LiNbO3-type lithium tantalate, Cu_Ta center by r2SCAN meta-GGA (remark: this charge state isn't settled) -> nearest-neighbour Cu–O distance, charge state +4 1.78 angstrom, off-center distance of the Cu dopant, charge state +4 0.59 angstrom